DFT results

Within SevenNet-0 (machine-learned potential), La3YO6 (Pm) ((001)-plane biaxial strain: -1.5%) is found to have a volume of 15.8 Å³ per atom.
NbTa3P4 (Pm) (-2.4% uniaxial strain along [100]) was studied in DFT-LDA, where its density of states within about 0.2 eV of the Fermi energy equals 0.359 states/eV per atom.
Within LDA+U, TiSiO4 (F-43m) ((001)-plane biaxial strain: +1.5%) is found to have a volume of 20.7 Å³ per atom.
SiC7 (P-43m) was studied in GGA-PBEsol, where its low-frequency dielectric constant equals 7.2.